r2SCAN on r2SCAN+rVV10 geometries gives an O atom (bonded to C; one of 2 alike) of intact adsorbed dicobalt hexacarbonyl tert-butylacetylene on bare cubic TaN(100), distorted (coverage 0.65 per nm²) (remark: the thin slab distorts; the surface is metastable, as it has a lower form; a lower magnetic state wasn't used; partly dissociated, with a bond stretched by over 18%; a charge-transfer final state, so the main line may lie higher) a final-state Bader charge of O, including the core-hole charge of -0.73 e and a gain in QTAIM electron population of the adsorbate due to the core hole (exaggerates the charge transfer) of 0.78.

r2SCAN on r2SCAN+rVV10 geometries gives a surface O atom (bonded to 2 La, and to C of the adsorbate; 0.9 Å above the adsorbate-free surface's top heavy atom) beside intact adsorbed HCOOH on bare hexagonal La2O3(0001) surface (0.83 nm⁻² coverage) (remark: at best metastable, as a reacted form is lower; a bond of the surface opens) an initial-state Bader charge of O (no core hole) of -1.31 e.